Calculated properties

1. ErCu2Si2 (100) surface (space group No. 139), t_film = 5.9 Å: DFT-PBEsol spin polarisation of the electronic states near the Fermi level -74.88 %, maximum spin magnetic moment on a single atom 2.602 μ_B
2. LiSr4Fe3O12 (space group No. 229): OFR2 (remark: doubtful) spin polarisation of the electronic states near the Fermi level -18.31 %
3. EuLaI4 (space group No. 15): DFT-PBEsol spin polarisation of the electronic states near the Fermi level 15.63 %, maximum spin magnetic moment on a single atom 6.954 μ_B
4. WTi2C2Si (space group No. 156), Mn atom occupying a Ti lattice site (MnTi) (site 3 of 4), 1 out of 16: DFT-PBEsol spin polarisation of the electronic states near the Fermi level -2.27 %, net μ_spin per cell 1.433 μ_B, maximum spin magnetic moment on a single atom 1.201 μ_B
5. ErNi4Cd (space group No. 216): DFT-PBEsol spin polarisation of the electronic states near the Fermi level -51.49 %, maximum spin magnetic moment on a single atom 2.631 μ_B
6. Rb2OsF6 (space group No. 164), neutral F interstitial (F_i), supercell size: 27 atoms: DFT-r2SCAN spin polarisation of the electronic states near the Fermi level -97.26 %, net μ_spin per cell 5 μ_B, maximum spin magnetic moment on a single atom 1.222 μ_B
7. KLaFe2O6 (space group No. 123): DFT-PBEsol (remark: doubtful) spin polarisation of the electronic states near the Fermi level -32.58 %
8. Yb4Rh7Ge6 (space group No. 229), Cu atom occupying a Rh lattice site (CuRh) (4-fold site), 1 out of 14: DFT-PBEsol spin polarisation of the electronic states near the Fermi level -17.57 %, maximum spin magnetic moment on a single atom 0.201 μ_B
9. MnCo2Si (space group No. 123), neutral Si vacancy (VSi), supercell size: 32 atoms: DFT-PBEsol (remark: doubtful: the average over energy may be far from the value at the Fermi level itself, and can even change the other way) spin polarisation of the electronic states near the Fermi level 64.12 %
10. Pd7Cu (space group No. 225), Co atom occupying a Cu lattice site (CoCu), 1 out of 4: HSE03 spin polarisation of the electronic states near the Fermi level -64.25 %, maximum spin magnetic moment on a single atom 2.568 μ_B
11. CoPt2Ni3 (010) surface (space group No. 8), t_film = 6.6 Å: DFT-HSE06 (remark: doubtful) spin polarisation of the electronic states near the Fermi level -10.71 %
12. D019 Mn3Ge: DFT-r2SCAN spin polarisation of the electronic states near the Fermi level -28.89 %, maximum spin magnetic moment on a single atom 3.566 μ_B; vs measured: ordered moment 2.4 μB (D0_19, for Mn, 77 K, composition Mn3.4Ge)